Simulation summary

compound; space group; theory; remark; heat of formation [eV atom⁻¹]
ZrHfSi2O8; #119; RPBE; doubtful: it includes the strain energy of another functional's geometry; -2.88
AlBN2; P-6m2; SCAN; doubtful: it includes the strain energy of another functional's geometry; -0.53
BaLiP; #189; r2SCAN+SOC; -; -1.03
SbVP2Br2; #187; PBE+D3(BJ); -; -0.27
GaY3N4; P3m1; PET-MAD-S 1.6+D3(BJ) (machine-learned potential); doubtful: it relaxed to a cell whose proportions differ from the given one's by over 8%; -1.45
Cd5HgS6; P-3m1; PBE; doubtful: it includes the strain energy of another functional's geometry; -0.42
Cu2Zn3O5; R3m; MACE-MPA-0 (machine-learned potential); -; -1.15
HfTaGeO6; Imm2; PBEsol; -; -2.54
BeSiCO; #38; PBE+D3; doubtful: it includes the strain energy of another functional's geometry; -0.93
zinc-blende TcN; -; PET-MAD-S 1.6 (machine-learned potential); -; -0.03
CdTiBi2; R3m; PBEsol; -; 0.21
Al4PN3; #215; PBE; -; -0.93
NbTiO4; #65; rSCAN; doubtful: it includes the strain energy of another functional's geometry; -3.00
Sn2Co2RuMn; #164; PBEsol; doubtful: it includes the strain energy of another functional's geometry; -0.06
Pd4GeGa; P-6m2; vdW-DF-C09; doubtful: it includes the strain energy of another functional's geometry; -0.50
Ga3In3P4Sb2; #156; PET-OMat-S (machine-learned potential); -; -0.17
HfTa5N6; #189; SevenNet-l3i5 (machine-learned potential); -; -1.25
B6N5Sb; Amm2; PBE+D3(BJ); -; -0.29
ReSTe; #160; r2SCAN+D3(BJ); -; -0.08
Ge4SnC3; #156; PET-OMAD-S (machine-learned potential); -; 0.63
CuRh2; #140; PET-OMat-S (machine-learned potential); -; 0.29
Ge2SiN4; R3m; revPBE; doubtful: it includes the strain energy of another functional's geometry; -0.16
InAgRbCsBr6; #216; PET-MAD-S 1.6 (machine-learned potential); -; -1.47
Al2GaInO6; #8; PBEsol; -; -2.29
HfGeN2; #123; PBEsol; -; -0.70
BiSnCuAg; #156; r2SCAN+rVV10; doubtful: it includes the strain energy of another functional's geometry; 0.09
Ag2BaSe2; #164; PBE; -; -0.88
Ag5PdSn2; Pmm2; PET-OMAD-S (machine-learned potential); -; -0.13
GaAl2P3; Cmcm; PBE; -; -0.25
AgSiF6; #2; PW91; doubtful: it includes the strain energy of another functional's geometry; -2.31
In2Cu3Li; #194; PW91; doubtful: it includes the strain energy of another functional's geometry; 0.05
Al3BN4; P3m1; PBE; -; -1.15